{"formula": "the reaction H2* → 2 H* on Ru(0001) precovered with 9.8 NH per nm²", "case": "1.02 nm² cell", "xc": "rev-vdW-DF2", "remark": "this method missed its lab check on clean surfaces' barriers; the layer rearranges into a higher form than its reference, and a lower one may exist; getting through the layer probably has a higher barrier; it binds differently on the clean surface", "transition-state destabilisation relative to the clean surface, both energies referenced to the gas (positive = less stable) [eV]": 0.51}
{"formula": "Mo(CH2CHCH2)4* dissociation into Mo(CH2CHCH2)3* and CH2CHCH2* on O-precovered Mo(110) (11.4 O/nm²)", "case": "1.75 nm² cell", "xc": "RPBE//rev-vdW-DF2", "remark": "the layer has a lower arrangement that the search missed; it binds differently on the clean surface", "transition-state destabilisation relative to the clean surface, both energies referenced to the gas (positive = less stable) [eV]": 3.42}
{"formula": "surface reaction Si3H8* → SiH3SiH2* + SiH3* over Si-terminated C54-phase TiSi2(111) pre-covered by 1.7 adsorbed C6H6 per square nanometre", "case": "1.82 nm² cell", "xc": "optB88-vdW//rev-vdW-DF2", "remark": "the same calculation in rev-vdW-DF2 missed its lab check on clean surfaces' barriers; it binds differently on the clean surface; the clean surface's cell may differ in width", "transition-state destabilisation relative to the clean surface, both energies referenced to the gas (positive = less stable) [eV]": 0.58}
{"formula": "the reaction SiHCl3* → SiHCl2* + Cl* on Si-terminated Mo3Si(110) precovered with 3.0 CO per nm²", "case": "1.35 nm² cell", "xc": "optB88-vdW//rev-vdW-DF2", "remark": "the same calculation in rev-vdW-DF2 missed its lab check on clean surfaces' barriers; DFT didn't follow the whole path; the clean surface's value is doubtful", "transition-state destabilisation relative to the clean surface, both energies referenced to the gas (positive = less stable) [eV]": 0.00}